DFT results

PBEsol run on C (space group Fd-3m), (111) surface, 18.6 Å film, hydrogen-capped finished: valence band maximum below the vacuum level = 3.30 eV